First-principles data

formula & symmetry & case & theory & remark & exothermicity of H$_2$ uptake (RPA) [eV per molecule] \\
\hline
Nb$_5$MoSb$_2$ & P$\bar{4}$m2 & reaction: uptake_H2 & the RPA on a reaction (on r²SCAN's orbitals) & - & 0.24 \\
Sc$_2$GeTe & R$\bar{3}$m & reaction: uptake_H2 & the RPA on a reaction (on r²SCAN's orbitals, with some energies from r²SCAN) & with the correction of another form of a product & 0.42 \\